{"compound": "VPdAu", "space_group": "Imm2, orthorhombic", "system": "(101) slab", "method": "r²SCAN", "surface energy σ [J/m²]": 1.78}
{"compound": "MoAl5", "space_group": "P6322, hexagonal", "system": "(11-21) slab", "method": "r²SCAN", "surface energy σ [J/m²]": 1.69}
{"compound": "Si3B10C", "space_group": "Cm, monoclinic", "system": "(22-1) slab", "method": "r²SCAN", "remark": "may be polar", "surface energy σ [J/m²]": 2.66}
{"compound": "Ca5Al6O14", "space_group": "Cmc21", "system": "(110) surface", "method": "r²SCAN", "surface energy σ [J/m²]": 1.29}
{"compound": "Hf3Zn11", "space_group": "Immm, orthorhombic", "system": "(011) slab", "method": "r²SCAN", "surface energy σ [J/m²]": 1.50}
{"compound": "Mn3Ni24Ge5", "space_group": "R-3m, rhombohedral", "system": "(0001) slab", "method": "r²SCAN", "surface energy σ [J/m²]": 1.65}
{"compound": "BaZrO3", "space_group": "I4/mcm, tetragonal", "system": "(001) slab", "method": "r²SCAN", "surface energy σ [J/m²]": 1.17}
{"compound": "Cs2SbBr6", "space_group": "Fm-3m, cubic", "system": "(110) slab", "method": "r²SCAN", "surface energy σ [J/m²]": 0.11}
{"compound": "NiSe", "space_group": "P4/nmm, tetragonal", "system": "(001) slab", "method": "r2SCAN+rVV10", "surface energy σ [J/m²]": 0.29}
{"compound": "TaOI2Br", "space_group": "Cm, monoclinic", "system": "(20-3) slab", "method": "r2SCAN+rVV10", "surface energy σ [J/m²]": 0.15}
{"compound": "YMgCu4", "space_group": "Cmmm, orthorhombic", "system": "(131) slab", "method": "r²SCAN", "surface energy σ [J/m²]": 1.33}
{"compound": "Ti4MnInGaAl", "space_group": "Pmmm, orthorhombic", "system": "(010) slab", "method": "r²SCAN", "surface energy σ [J/m²]": 1.70}
{"compound": "CaMg8Tc(CN2)10", "space_group": "P-3m1, trigonal", "system": "(01-16) slab", "method": "r²SCAN", "surface energy σ [J/m²]": 0.78}
{"compound": "InSe", "space_group": "C2/m, monoclinic", "system": "(001) slab", "method": "r2SCAN+rVV10", "surface energy σ [J/m²]": 0.49}
{"compound": "LaTh2Sb3Te", "space_group": "Cc", "system": "(22-1) surface", "method": "r2SCAN+rVV10", "surface energy σ [J/m²]": 1.02}
{"compound": "Cs2SrCdI6", "space_group": "P-3m1", "system": "(11-22) surface", "method": "r2SCAN+rVV10", "surface energy σ [J/m²]": 0.21}
{"compound": "CrFe2P3", "space_group": "Pnma", "system": "(010) surface", "method": "r²SCAN", "surface energy σ [J/m²]": 1.48}
{"compound": "PtSO4", "space_group": "Im-3m, cubic", "system": "(211) slab", "method": "r²SCAN", "surface energy σ [J/m²]": 0.18}
{"compound": "CsAgI2", "space_group": "Cmc21, orthorhombic", "system": "(010) slab", "method": "r²SCAN", "surface energy σ [J/m²]": 0.11}
{"compound": "Mn4IrAl", "space_group": "Amm2", "system": "(113) surface", "method": "r²SCAN", "surface energy σ [J/m²]": 1.69}
{"compound": "Li2(OH)Cl", "space_group": "Pnma, orthorhombic", "system": "(001) slab", "method": "r²SCAN", "surface energy σ [J/m²]": 0.33}
{"compound": "Li6LaAs3", "space_group": "R3m", "system": "(0001) surface", "method": "r²SCAN", "surface energy σ [J/m²]": 0.43}
{"compound": "ScNi2Pd4", "space_group": "Cmmm, orthorhombic", "system": "(010) slab", "method": "GGA-PBEsol", "surface energy σ [J/m²]": 2.02}
{"compound": "CsMn4AsTe3", "space_group": "Amm2", "system": "(110) surface", "method": "r2SCAN+rVV10", "surface energy σ [J/m²]": 0.59}
{"compound": "Mn2Fe2Co", "space_group": "R3m, rhombohedral", "system": "(0001) slab", "method": "r²SCAN", "surface energy σ [J/m²]": 2.20}
{"compound": "K3Na3Ba2Sr4Ir18Ge18", "space_group": "Cmm2, orthorhombic", "system": "(001) slab", "method": "r²SCAN", "surface energy σ [J/m²]": 0.15}
{"compound": "Nb2VMn3", "space_group": "R-3m, rhombohedral", "system": "(0001) slab", "method": "r²SCAN", "surface energy σ [J/m²]": 2.54}
{"compound": "Ge2TcO6", "space_group": "P-31m, trigonal", "system": "(10-11) slab", "method": "r²SCAN", "remark": "may be polar", "surface energy σ [J/m²]": 1.77}
{"compound": "RhCuZn2", "space_group": "Fm-3m, cubic", "system": "(110) slab", "method": "r²SCAN", "surface energy σ [J/m²]": 1.46}
{"compound": "KFe4N4", "space_group": "I4/m, tetragonal", "system": "(120) slab", "method": "r²SCAN", "surface energy σ [J/m²]": 0.77}
{"compound": "HfCrAs", "space_group": "P-62m, hexagonal", "system": "(21-31) slab", "method": "r²SCAN", "surface energy σ [J/m²]": 1.64}
{"compound": "LuZrCN", "space_group": "R3m", "system": "(10-14) surface", "method": "r²SCAN", "surface energy σ [J/m²]": 1.47}